DFT results

NiSi3P4 [I-42m] by HSE06 hybrid DFT -> theoretical lowest direct bandgap 0.99 eV
Ti3Mo13 [Amm2] by r²SCAN+rVV10, from the optical spectrum -> intraband plasma energy ħω_p 6.16 eV
LiTi3O6 [Cm] by r2SCAN meta-GGA -> modulus of rigidity (G) 71 GPa, elastic modulus 189 GPa
MgZn3O4 [Cm] by phonons at Γ and the response to a field (r²SCAN+rVV10) -> static dielectric constant used in AMSET 7.9, polar phonon effective energy ħω_eff 73 meV